{"formula": "C30H24CoN8O10", "sg": "P-1", "xc": "r²SCAN+rVV10", "elastic constant (C44) [GPa]": 25.2, "elastic constant (C55) [GPa]": 21.1, "elastic constant (C66) [GPa]": 33.1, "elastic constant (C14) [GPa]": 17.3, "elastic constant (C15) [GPa]": -12.0, "elastic constant (C16) [GPa]": -11.6}
{"formula": "Al2La2Si", "sg": "Cmcm", "xc": "DFT-r2SCAN", "elastic constant (C11) [GPa]": 119, "elastic constant (C12) [GPa]": 31.5, "elastic constant (C13) [GPa]": 45.7, "elastic constant (C22) [GPa]": 145, "elastic constant (C23) [GPa]": 41.4, "elastic constant (C33) [GPa]": 115}